* RaCr2Bi2 in I4/mmm: TPSS density of states within about 0.2 eV of the Fermi energy 0.562 states/eV per atom, maximum local spin moment 3.757 μ_B
* RuIr2Co in Pmmm, UUD spin structure: MS0 magnetic moment 0.09 μB per atom
* NbVO5 in Cc, +3% strain along [010], no Poisson relaxation: r2SCAN harmonic mean of the directional hole effective masses 2.468 m₀, E_strain 5.530 meV/atom, σ (uniaxial, tension positive) 5.689 GPa
* MgY2Ni9 in R3m, +1.5% biaxial strain in the (10-10) plane: HSE06 calculated band gap 0.00 eV
* Au7Co in Fm-3m: SevenNet-l3i5 (machine-learned potential) (remark: not the ground state) volume 17.3 Å^3/atom
* MgZn2SeTe2 in P3m1: r2SCAN B0 48 GPa
* Heusler TiRu2Ga: rSCAN calculated band gap 0.00 eV
* WSO6 in Cmmm: MACE-MPA-0 (machine-learned potential) volume 12.5 Å^3/atom
* Co2Ni3Si10 in Immm, (001)-plane biaxial strain: -1.2%: GFN1-xTB (tight binding) volume 14.2 Å^3/atom
* MgLaIrGe2 in I-4m2, +3.6% uniaxial strain along [001], other dimensions held: HSEsol density of states within about 0.2 eV of the Fermi energy 0.318 states/eV per atom, E_strain 15.00 meV/atom, σ (uniaxial, tension positive) 6.662 GPa
* FeCo2Sn in P4/mmm: PBEsol density of states within about 0.2 eV of the Fermi energy 0.924 states/eV per atom, average electron speed at the Fermi level 2.416 10⁵ m/s, spin polarization near EF -57.01 %, maximum local spin moment 2.779 μ_B, spin-orbit-induced magnetic anisotropy energy (positive for an easy axis) -0.073 meV/atom, magnetocrystalline anisotropy energy per unit volume (positive values favor an easy axis) -0.907 MJ/m³
* WHfS2Te2 in P-3m1: LDA density of states within about 0.4 eV of the Fermi energy 0.464 states/eV per atom
* Cs2Ba2PAs in P4mm: LDA calculated band gap 0.65 eV
* C7H5BrO2 in P21: HSE06+BSE binding energy of the lowest Q = 0 exciton 1.485 eV, excitation energy of the lowest-lying bright excitonic state 2.417 eV
* Zr2CoNiSb2 in P-4m2: r2SCAN volume 18.8 Å^3/atom
* MnFe in Cmmm, +2.4% biaxial strain in the (010) plane, other dimensions held: HSE12s calculated band gap 0.00 eV
* MnP-type WP in Pnma: r2SCAN B0 230 GPa
* Sn3Pb3C4Ge2 in Pmm2, -1% uniaxial strain along [100]: r2SCAN density of states within about 0.4 eV of the Fermi energy 0.141 states/eV per atom, E_strain 0.911 meV/atom, σ (uniaxial, tension positive) -1.317 GPa
* Pb3Ge2Sn in I-4m2, (001)-plane biaxial strain: -2.25%: TM density of states within about 0.2 eV of the Fermi energy 0.274 states/eV per atom
* LaAu2GaO4 in C2/m, on the lattice of LaAu2AlO4: GW (G0W0 from r2SCAN) calculated band gap 2.03 eV
* Hf2FePtSb2 in I-42d: HSE06 (remark: doubtful: the k-points may have missed a band edge, or a crossing of bands) electron effective mass 1.09 m₀
* LiYO2 in P4/nmm, using the LiBiO2 cell parameters: HSE06+D3 lowest photon energy hν with α ≥ 10 μm⁻¹ 6.268 eV, reflectivity R(λ = 589 nm) 8.458 %, index of refraction at 589 nm 1.820, extinction coefficient κ (λ = 589 nm) 0.000, index of refraction at 193 nm 2.303, extinction coefficient κ (λ = 193 nm) 0.194
* Zr2Mn6B in Fm-3m: N12 calculated band gap 0.00 eV
* Pb2ZnSnSe2S2 in Pm: PBEsol average of the 6 shortest interatomic distances from the Zn site 2.813 angstrom